Calculations on the band of the antisymmetric N-H stretch of NH2 bonded to Si (one mode per cell) at the reacting site after the step N-H* + MoF6 → N-MoF5* + HF on β-Si3N4(0001) with 6.0 NH2 and 6.0 NH per nm² (1.5 nm² cell) with r2SCAN+rVV10 (remark: the product may have lower forms) yield a bond length averaged over the stretching bonds of 1.012 Å and an axial component of the bond's Cartesian interatomic force constant of 41.7 eV/Å².
Calculations on the band of the antisymmetric Si-C stretch of C bonded to four Si (mixed with the motion of the slab's own bonds; twist of SiH2 bonded to C and Si; one mode per cell) at the reacting site after the step Si2H6(g) → Si2H5* + H* (at the two atoms of one dimer (bare Si and bare C)) on clean Si(001)-2×1 (2.4 nm² cell) with PBEsol (remark: the product may have lower forms) yield a bond length averaged over the stretching bonds of 1.944 Å.